crystal	method	result
Fm-3m Rb2S(110) on I4/mmm BaO2(001)	r2SCAN+rVV10 with HSE06 band edges	valence band offset of Rb$_2$S with respect to BaO$_2$ 1.08 eV; conduction band offset of Rb$_2$S with respect to BaO$_2$ 0.18 eV
cubic PbS (110) with a cubic Ca$_2$Nb$_2$O$_7$ (110) overlayer	r2SCAN+rVV10 with HSE06 band edges	valence band offset of Ca$_2$Nb$_2$O$_7$ with respect to PbS -2.43 eV